| formula | functional | remark | upper bound on log10 k_HPL at 100 °C (k in cm³/molecule/s) | upper bound on log10 k_HPL at 200 °C (k in cm³/molecule/s) | upper bound on log10 k_HPL at 300 °C (k in cm³/molecule/s) | upper bound on log10 k_HPL at 400 °C (k in cm³/molecule/s) |
|---|---|---|---|---|---|---|
| vapor-phase conversion of InH2Cl and BH3 into InH3 and BH2Cl by exchange of ligands | collision-limit rate theory on CCSD(T)//ωB97X-D3(BJ) | not checked against measurements; no saddle was found, and the real rate may be far lower | -13.6 | -12.7 | -12.1 | -11.6 |